orthorhombic La3Ir2Pt2Ge4 (space group Immm, No. 71)
functional: DFT (r2SCAN)
interband ε2 (0.5 eV): 37
interband ε2 (0.75 eV): 28
interband ε2 (1 eV): 29
interband ε2 (1.25 eV): 21
interband ε2 (1.5 eV): 17
interband ε2 (2 eV): 13

Tl4NpO5 (space group I4/m)
functional: r2SCAN+U
formation energy: -1.70 eV/atom

LaYS2 (space group R-3m)
functional: DFT (r2SCAN)
states at the Fermi level: 0.48 per eV per atom

K3Mo2Cl9 (space group P63/m)
functional: r2SCAN+U+rVV10
remark: elastically unstable
density: 2.81 g/cm³

Ba2La3Te6 (space group C2/m)
functional: r2SCAN+rVV10
states at the Fermi level per eV per atom of its element (Ba 5d): 0.43
states at the Fermi level per eV per atom of its element (La 5d): 0.72
states at the Fermi level per eV per atom of its element (La 4f): 0.078
states at the Fermi level per eV per atom of its element (Te 5s): 0.001
states at the Fermi level per eV per atom of its element (Te 5p): 0.041

orthorhombic Y4MgS2 (space group Cmcm, No. 63)
functional: r2SCAN+rVV10
magnetic moment: 0.07 μB/atom

orthorhombic LiCu2F5 (space group Cmcm, No. 63)
functional: r2SCAN shifted to the HSE06 gap
refractive index at long wavelengths: 1.51
electronic permittivity: 2.29
refractive index at 589 nm: 1.53
birefringence at long wavelengths: 0.158
birefringence at 589 nm: 0.179
Abbe number: 38

hexagonal TbPtSn (space group P-62m, No. 189)
functional: DFT (r2SCAN)
interband ε2 (0.5 eV): 8.4
interband ε2 (0.75 eV): 7.2
interband ε2 (1 eV): 16
interband ε2 (1.25 eV): 24
interband ε2 (1.5 eV): 28
interband ε2 (2 eV): 20

monoclinic CmPN2 (space group C2/c, No. 15)
functional: DFT (r2SCAN)
electron effective mass: 0.72 m_e

TiGaAl4 (space group Cmc21)
functional: DFT (r2SCAN)
states at the Fermi level: 0.48 per eV per atom

monoclinic Ba3In3Sn (space group C2/m, No. 12)
functional: DFT (r2SCAN)
field gradient Vzz (Sn): 8.10 ×10²¹ V/m²
field gradient's asymmetry (Sn): 0.19

La4SnSbO (space group Cmcm)
functional: r2SCAN+rVV10
resistivity times mean free path along worst axis: 54.8 ×10⁻¹⁶ Ω m²
spin polarisation of current: 11 %